Computed values

We ran r²SCAN+D3(BJ) on the (001) surface of Na2Be2O3 (space group P21/c) (7.4 Å film) and found that its surface energy is 1.2 J/m2.

When hexagonal nickel(II) selenide(10-10) (space group P6_3/mmc) (12.5 Å thick layer) is calculated with PW91, the density of states within about 0.2 eV of the Fermi level is 0.801 states/eV per atom.

Measurements on the (110) surface of InSb (F-43m) find an ionisation energy of 4.77 eV (single crystal, (110) face, 300 K, p-type, 5e14 cm-3, photoelectric emission). We ran DFT-PBEsol on zinc-blende indium(III) antimonide(1 1 0) (space group F-43m) (6.9 Å thick layer) and found that its ionization energy is 4.6 eV.

When monoclinic BiSb3Se3Te3 (space group Cm) is calculated with PBE+D3(BJ), the lattice constant a is 19.67 Å, the lattice constant b is 4.179 Å, the lattice constant c is 7.234 Å, the density is 6.720 g/cm³, the mean distance to the nearest neighbour is 2.885 Å and the β of the conventional cell is 97.11 °.

When the (110) surface of rock-salt PbSe (space group Fm-3m) (11.0 Å film) is calculated with revTPSS (remark: doubtful: it includes the strain energy of another functional's geometry), the surface energy is 0.5 J/m2.

We ran rSCAN on Sn substituting for Ga (site 2 of 3) in Ga3AsP2 (space group P21) (1 in 12) and found that its theoretical widest gap near the Fermi level is 1.065 eV and its theoretical gap between filled and empty levels is 0.000 eV.

When trigonal CuZnSSe(11-20) (space group P3m1) (7.6 Å thick layer) is calculated with DFT-PBEsol, the density of states within about 0.2 eV of the Fermi level is 0.455 states/eV per atom.

When orthorhombic Fe3Co(0 1 0) (space group Cmmm) (8.1 Å thick layer) is calculated with DFT-PBEsol (remark: doubtful: it includes the strain energy of another functional's geometry), the surface energy is 2.7 J/m2.

As measured, HfS2 (P-3m1) has a band gap of 1.9 eV. When 1T-hafnium disulphide is calculated with HSE06@PBE, the theoretical band gap is 1.8 eV.

When hexagonal TiSiC2(10-10) (space group P6_3mc) (8.3 Å thick layer) is calculated with DFT-PBE, the mean distance to the nearest neighbour is 1.874 Å, the distance between the film's outermost nuclei is 7.891 Å and the shortest distance between two atoms is 1.807 Å.

When tetragonal copper(II) oxide(1 0 1) (space group P4_2/mmc) (10.2 Å thick layer) is calculated with rev-vdW-DF2 (remark: doubtful: it includes the strain energy of another functional's geometry), the surface energy is 0.9 J/m2.

When monoclinic ordered Cd0.5Hg0.5Br2 (space group C2/m) is calculated with PBE+D3(BJ), the mean electron mass is 0.29 m_e.